First-principles data

When Au5 Y1 [P6̄2m, #189] is calculated with GGA-PBEsol, the VRH shear modulus G is 26.02 GPa, the aggregate Young's modulus Y (VRH) is 73.42 GPa, the elastic constant C11 is 184.5 GPa, the elastic constant C12 is 133.9 GPa, the elastic constant C13 is 103.1 GPa and the elastic constant C33 is 188.8 GPa.
When NaBaScWO6 [F-43m] is calculated with GGA-PBEsol, the VRH shear modulus G is 88.50 GPa, the aggregate Young's modulus Y (VRH) is 224.3 GPa, the elastic constant C11 is 315.4 GPa, the elastic constant C12 is 83.58 GPa and the elastic constant C44 is 73.81 GPa.
When TiTa3Zr2N6 [R32] is calculated with PET-OMat-S (machine-learned potential), the VRH shear modulus G is 150.6 GPa, the aggregate Young's modulus Y (VRH) is 385.2 GPa, the elastic constant C11 is 524.5 GPa, the elastic constant C12 is 185.9 GPa, the elastic constant C13 is 163.8 GPa and the elastic constant C33 is 536.9 GPa.
When CdAu2Al [P4/mmm] is calculated with MACE-MPA-0 (machine-learned potential) (remark: doubtful: it relaxed to a cell whose proportions differ from the given one's by over 8%), the VRH shear modulus G is 10.74 GPa, the aggregate Young's modulus Y (VRH) is 31.11 GPa, the elastic constant C11 is 125.5 GPa, the elastic constant C12 is 75.90 GPa, the elastic constant C13 is 100.9 GPa and the elastic constant C33 is 107.1 GPa.
When As2 Sc1 Ti2 Zr1 [I4mm, #107] is calculated with MACE-MPA-0 (machine-learned potential), the VRH shear modulus G is 72.64 GPa, the aggregate Young's modulus Y (VRH) is 185.6 GPa, the elastic constant C11 is 192.1 GPa, the elastic constant C12 is 106.8 GPa, the elastic constant C13 is 99.68 GPa and the elastic constant C33 is 266.4 GPa.
When Cu2CaSnSe3S [Cm] is calculated with GGA-PBEsol, the VRH shear modulus G is 9.84 GPa, the aggregate Young's modulus Y (VRH) is 27.91 GPa, the ν_VRH is 0.418, the longitudinal sound speed in the polycrystalline material is 3.830 km/s and the polycrystalline transverse sound velocity is 1.438 km/s.
When Cd1 I6 Pb2 [P3̄1m, #162] is calculated with PET-OMAD-S+D3(BJ) (machine-learned potential), the VRH shear modulus G is 7.68 GPa, the aggregate Young's modulus Y (VRH) is 20.29 GPa, the elastic constant C11 is 30.99 GPa, the elastic constant C12 is 11.84 GPa, the elastic constant C13 is 13.87 GPa and the elastic constant C33 is 28.35 GPa.
When silver indium telluride [R3m, #160] is calculated with PET-OMat-S (machine-learned potential), the VRH shear modulus G is 9.42 GPa, the aggregate Young's modulus Y (VRH) is 25.83 GPa, the elastic constant C11 is 52.46 GPa, the elastic constant C12 is 32.87 GPa, the elastic constant C13 is 20.45 GPa and the elastic constant C33 is 49.28 GPa.
When Li1 O4 Rb1 W1 [I4̄, #82] is calculated with LDA, the VRH shear modulus G is 11.80 GPa, the aggregate Young's modulus Y (VRH) is 31.64 GPa, the elastic constant C11 is 65.40 GPa, the elastic constant C12 is 19.74 GPa and the elastic constant C13 is 16.94 GPa.
When Ag3 Sc2 Zr1 [P4/mmm, #123] is calculated with MACE-MPA-0 (machine-learned potential), the VRH shear modulus G is 26.19 GPa, the aggregate Young's modulus Y (VRH) is 70.55 GPa, the elastic constant C11 is 91.90 GPa, the elastic constant C12 is 66.31 GPa, the elastic constant C13 is 70.43 GPa and the elastic constant C33 is 94.85 GPa.
When Bi1 I6 K1 Sr1 [P312, #149] is calculated with GGA-PBEsol, the VRH shear modulus G is 3.01 GPa, the aggregate Young's modulus Y (VRH) is 8.18 GPa, the elastic constant C11 is 17.53 GPa, the elastic constant C12 is 11.20 GPa and the elastic constant C13 is 6.70 GPa.
We ran PET-OMat-S (machine-learned potential) on As1 K2 P1 Zn2 [P6̄m2, #187] and found that its VRH shear modulus G is 25.50 GPa, its aggregate Young's modulus Y (VRH) is 60.99 GPa, its elastic constant C11 is 105.0 GPa, its elastic constant C12 is 21.98 GPa, its elastic constant C13 is 7.75 GPa and its elastic constant C33 is 45.26 GPa.
We ran GGA-PBEsol on Cd1 In2 O6 Pb1 [R3, #146] and found that its VRH shear modulus G is 50.99 GPa, its aggregate Young's modulus Y (VRH) is 137.0 GPa, its elastic constant C11 is 247.0 GPa, its elastic constant C12 is 139.0 GPa and its elastic constant C13 is 99.56 GPa.
We ran GGA-PBEsol on Bi2O2ClI [P4mm] and found that its VRH shear modulus G is 21.84 GPa, its aggregate Young's modulus Y (VRH) is 53.73 GPa, its elastic constant C11 is 116.2 GPa, its elastic constant C12 is 49.90 GPa and its elastic constant C13 is 17.04 GPa.
When Cs2Sr2BiAs [P4mm] is calculated with PET-OMAD-S (machine-learned potential), the VRH shear modulus G is 6.74 GPa, the aggregate Young's modulus Y (VRH) is 17.71 GPa, the elastic constant C11 is 30.43 GPa, the elastic constant C12 is 4.75 GPa, the elastic constant C13 is 11.66 GPa and the elastic constant C33 is 26.08 GPa.
We ran LDA on Al1 Ge1 Li1 [F4̄3m, #216] and found that its VRH shear modulus G is 53.92 GPa, its aggregate Young's modulus Y (VRH) is 126.6 GPa, its elastic constant C11 is 126.3 GPa, its elastic constant C12 is 33.79 GPa, its elastic constant C44 is 59.75 GPa and its ν_VRH is 0.174.
We ran HSE03 on Br1 Cl1 H2 O2 Pb1 Sr1 [Cm, #8] and found that its VRH shear modulus G is 10.94 GPa, its aggregate Young's modulus Y (VRH) is 28.53 GPa, its Γ-point frequency of the computational cell's topmost phonon branch is 3818 cm^-1, its SrH₂PbO₂Br₂–SrH₂PbO₂Cl₂ mixing energy (Cm endmembers as reference) is 3.803 meV per atom, its ν_VRH is 0.303 and its longitudinal sound speed in the polycrystalline material is 2.846 km/s.
When Ag2 Au3 Zn1 [P4/mmm, #123] is calculated with PET-OMat-S (machine-learned potential), the VRH shear modulus G is 21.27 GPa, the aggregate Young's modulus Y (VRH) is 59.96 GPa, the elastic constant C11 is 129.8 GPa, the elastic constant C12 is 96.65 GPa, the elastic constant C13 is 105.1 GPa and the elastic constant C33 is 121.3 GPa.
When Ga2 O5 Zn2 [R3m, #160] is calculated with MACE-MPA-0 (machine-learned potential), the VRH shear modulus G is 46.49 GPa, the aggregate Young's modulus Y (VRH) is 126.8 GPa, the elastic constant C11 is 217.7 GPa, the elastic constant C12 is 150.0 GPa, the elastic constant C13 is 99.60 GPa and the elastic constant C33 is 262.0 GPa.
When Al3 As2 In1 P2 [Pmm2, #25] is calculated with PET-OMAD-S (machine-learned potential), the VRH shear modulus G is 34.66 GPa, the aggregate Young's modulus Y (VRH) is 89.38 GPa, the ν_VRH is 0.289, the H_V (empirical estimate) is 5.234 GPa, the longitudinal sound speed in the polycrystalline material is 5.614 km/s and the polycrystalline transverse sound velocity is 3.057 km/s.
We ran GGA-PBEsol on As1 In4 P1 Sb2 [I4̄, #82] and found that its VRH shear modulus G is 24.26 GPa, its aggregate Young's modulus Y (VRH) is 62.81 GPa, its elastic constant C11 is 72.57 GPa, its elastic constant C12 is 39.96 GPa, its elastic constant C13 is 40.35 GPa and its elastic constant C33 is 71.40 GPa.
We ran optPBE-vdW on BaRuF6 [R-3m] and found that its VRH shear modulus G is 17.00 GPa, its aggregate Young's modulus Y (VRH) is 46.26 GPa, its elastic constant C11 is 87.51 GPa, its elastic constant C12 is 45.01 GPa, its elastic constant C13 is 32.07 GPa and its elastic constant C33 is 104.4 GPa.
When Cd1 In2 O6 Si1 [R3̄, #148] is calculated with SevenNet-l3i5 (machine-learned potential), the VRH shear modulus G is 65.05 GPa, the aggregate Young's modulus Y (VRH) is 169.4 GPa, the elastic constant C11 is 284.1 GPa, the elastic constant C12 is 134.6 GPa, the elastic constant C13 is 63.58 GPa and the elastic constant C33 is 223.4 GPa.
We ran SevenNet-0 (machine-learned potential) on CdHg6S7 [R3m] and found that its VRH shear modulus G is 8.51 GPa, its aggregate Young's modulus Y (VRH) is 24.03 GPa, its elastic constant C11 is 60.81 GPa, its elastic constant C12 is 39.63 GPa, its elastic constant C13 is 35.21 GPa and its elastic constant C33 is 68.49 GPa.
When Sr3PBr3 [Pm-3m] is calculated with PET-OMAD-S (machine-learned potential), the VRH shear modulus G is 20.25 GPa, the aggregate Young's modulus Y (VRH) is 50.46 GPa, the elastic constant C11 is 83.52 GPa, the elastic constant C12 is 7.91 GPa, the elastic constant C44 is 12.97 GPa and the ν_VRH is 0.246.
We ran SevenNet-0 (machine-learned potential) on Au2 Co1 Ir1 Sr8 [I4/mmm, #139] and found that its VRH shear modulus G is 9.63 GPa, its aggregate Young's modulus Y (VRH) is 25.61 GPa, its Γ-point frequency of the computational cell's topmost phonon branch is 131.3 cm^-1, its Sr₄IrAu–Sr₄CoAu mixing energy (P4/mmm endmembers as reference) is -3.424 meV per atom, its ν_VRH is 0.329 and its longitudinal sound speed in the polycrystalline material is 2.702 km/s.
We ran PET-OMAD-S (machine-learned potential) on ordered Cs₀.₂₅Rb₀.₇₅I₂ [Cm, #8] and found that its VRH shear modulus G is 2.59 GPa, its aggregate Young's modulus Y (VRH) is 7.00 GPa, its ν_VRH is 0.350, its longitudinal sound speed in the polycrystalline material is 1.711 km/s, its polycrystalline transverse sound velocity is 0.821 km/s and its elastic Debye temperature θ_D is 74.31 K.
We ran GGA-PBEsol on Cl6 La1 Li2 Na1 [R3, #146] and found that its VRH shear modulus G is 9.76 GPa, its aggregate Young's modulus Y (VRH) is 25.42 GPa, its elastic constant C11 is 38.93 GPa, its elastic constant C12 is 20.82 GPa, its elastic constant C13 is 12.84 GPa and its elastic constant C33 is 27.59 GPa.
We ran PET-OMAD-S (machine-learned potential) on Ba2GaTaO6 [Fm-3m] and found that its VRH shear modulus G is 83.94 GPa, its aggregate Young's modulus Y (VRH) is 214.5 GPa, its elastic constant C11 is 239.9 GPa, its elastic constant C12 is 121.0 GPa, its elastic constant C44 is 105.8 GPa and its ν_VRH is 0.278.
When As6 Ba3 N8 O6 [P3̄, #147] is calculated with SevenNet-0 (machine-learned potential), the VRH shear modulus G is 26.76 GPa, the aggregate Young's modulus Y (VRH) is 69.36 GPa, the elastic constant C11 is 111.2 GPa, the elastic constant C12 is 47.20 GPa, the elastic constant C13 is 29.19 GPa and the elastic constant C33 is 85.30 GPa.
When LaScPt2Zn [I-4m2] is calculated with SevenNet-0 (machine-learned potential), the VRH shear modulus G is 17.43 GPa, the aggregate Young's modulus Y (VRH) is 49.43 GPa, the elastic constant C11 is 108.3 GPa, the elastic constant C12 is 96.58 GPa, the elastic constant C13 is 88.39 GPa and the elastic constant C33 is 148.9 GPa.
When Ti2VAlC2 [P63mc] is calculated with PET-OMat-S (machine-learned potential), the VRH shear modulus G is 121.7 GPa, the aggregate Young's modulus Y (VRH) is 292.2 GPa, the elastic constant C11 is 336.2 GPa, the elastic constant C12 is 86.59 GPa, the elastic constant C13 is 84.13 GPa and the elastic constant C33 is 286.8 GPa.